Simulation summary

RPBE ΔSCF on r2SCAN+rVV10 geometries gives a surface Ru atom (bonded to 6 Al and 4 Ru, and to Si of the adsorbate; level with the adsorbate-free surface's top heavy atom) beside reacted SiI4 (split into ISi (on Ru) and 3 × I (on Ru)) on RuAl(110) (clean surface) (θ = 1.00 nm⁻²) (remark: its lab check passed, but had no case like this; other products may be lower) a Ru 3d5/2 binding energy shift relative to the substrate peak of 0.15 eV.